Simulation summary

Q: What does DFT-LDA give for orthorhombic aluminium niobate (space group Cmmm)?
A: The electron effective mass is 0.83 m₀.